Calculated properties

## zincblende BAs, Pt interstitial migration, net charge 0
HSE06 hybrid DFT results
remark: r2SCAN's value in the smaller cell, where this and the later corrections are taken, differs from the larger cell's by 0.21 eV; this method missed its lab check
barrier to long-range migration in 3D: 1.12 eV

## Sr5NbN5 [#57], Sr interstitial migration, ion charge: 2, path: the easiest
r²SCAN on a learned potential's paths results
activation barrier for hopping: 0.13 eV

## AlAs, He migration by the interstitial mechanism, zinc-blende, charge 0
CCSD(T) embedded in RPA+ results
barrier to long-range migration in 3D: 0.74 eV

## polar orthorhombic HfO2, Si interstitial migration, net charge 0
r2SCAN meta-GGA results
migration barrier along [0 0 1]: 1.42 eV
(0 1 0) in-plane migration barrier (upper bound): 1.51 eV
upper bound to the energy barrier for migration in three dimensions: 2.04 eV

## SiC, He migration by the interstitial mechanism, 3C, charge 0
CCSD(T) embedded in RPA+ results
remark: this method missed its lab check
barrier to long-range migration in 3D: 1.59 eV

## θ-Al2O3, Cl interstitial migration, singly negative
CCSD(T) embedded in RPA+ results
remark: this method missed its lab check
migration barrier along [0 1 0]: 0.39 eV

## zincblende InP, B interstitial migration, singly positive
HSE06 hybrid DFT results
barrier to long-range migration in 3D: 0.92 eV

## ZnTe [F-43m], Pt migration by the interstitial mechanism, zinc-blende, charge 0
r2SCAN meta-GGA results
E_mig for 3D diffusion: 0.55 eV

## zincblende BN, vacancy-assisted diffusion of substitutional As on N sites, singly positive
r2SCAN meta-GGA results
E_mig for 3D diffusion: 7.25 eV
energy of the highest-lying transition state in which the impurity atom moves: 4.75 eV

## Y2O3 [Ia-3], Zn migration by the interstitial mechanism, bixbyite, charge 0
r2SCAN meta-GGA results
remark: In r2SCAN a form with the displaced host atom further from the guest, or the host further rearranged, lies up to 0.4 eV below the lowest compact form
E_mig for 3D diffusion: 0.26 eV

## fluorite-type CaF2, vacancy-assisted diffusion of substitutional Cl on F sites, singly positive
HSE06 hybrid DFT results
E_mig for 3D diffusion: 0.46 eV
energy of the highest-lying transition state in which the impurity atom moves: 0.19 eV

## ZnO, K migration by the interstitial mechanism, wurtzite, charge +1
RPA+ on r²SCAN's orbitals results
remark: this method missed its lab check
migration energy barrier Em within the (0 0 1) plane: 0.41 eV

## diamond-cubic Ge, N interstitial migration, singly negative
HSE06 hybrid DFT results
remark: At the lowest form or the saddle a carrier is only weakly bound, and spreads over much of the supercell
barrier to long-range migration in 3D: 0.76 eV

## diamond-cubic Si, Ca interstitial migration, doubly positive
RPA+ on r²SCAN's orbitals results
barrier to long-range migration in 3D: 1.67 eV

## TiO2 [P42/mnm], Ni migration by the interstitial mechanism, rutile, charge +2, unpaired electrons: 2
HSE06 hybrid DFT results
remark: By the program's test, r2SCAN's top is a crossing of two electronic states, and not a smooth saddle
migration barrier along [0 0 1]: 0.91 eV

## bulk 2H-WS2, Mo interstitial migration, singly positive, unpaired electrons: 5
r2SCAN meta-GGA results
remark: r2SCAN's barrier changed by -0.10 eV from the smaller supercell to the larger, so it may not be converged in the cell's size
2D migration barrier in the (0 0 1) plane: 0.72 eV

## SrTiO3 [I4/mcm], Sb migration by the interstitial mechanism, tetragonal, charge +5
HSE06 hybrid DFT results
E_mig for 3D diffusion: 3.79 eV

## GaP, H migration by the interstitial mechanism, zinc-blende, charge +1
CCSD(T) embedded in RPA+ results
barrier to long-range migration in 3D: 0.82 eV

## rutile GeO2, Co interstitial migration, doubly positive, unpaired electrons: 1
r2SCAN meta-GGA results
remark: By the program's test, r2SCAN's top is a crossing of two electronic states, and not a smooth saddle; If the spin changes on the way, to 3 unpaired electrons, the barrier in r2SCAN could be as low as 0.66 eV; If the spin changes on the way, to 3 unpaired electrons, the barrier in HSE06 could be as low as 0.41 eV
migration barrier along [0 0 1]: 1.38 eV
upper bound to the energy barrier for migration in three dimensions: 2.30 eV

## Mg3V2O8 [Cmce], Mg migration by the vacancy mechanism, charge: 2, path: the easiest
r²SCAN on a learned potential's paths results
activation barrier for hopping: 1.16 eV

## fluorite-type ThO2, Th vacancy hopping, net charge -4
RPA+ on r²SCAN's orbitals results
remark: not checked against measurements
migration barrier for the shortest hop (3.96 Å): 5.77 eV

## InGaAs2 [P-4m2], Hf migration by the interstitial mechanism, ordered zinc-blende, charge +2
r2SCAN meta-GGA results
2D migration barrier in the (0 0 1) plane: 1.11 eV
upper bound to the energy barrier for migration in three dimensions: 1.41 eV

## tetragonal SnO, Cl interstitial migration, singly negative
HSE06 hybrid DFT results
remark: this method missed its lab check
migration energy barrier Em within the (0 0 1) plane: 0.08 eV

## zincblende GaAs, Ni interstitial migration, net charge 0
HSE06 hybrid DFT results
E_mig for 3D diffusion: 0.43 eV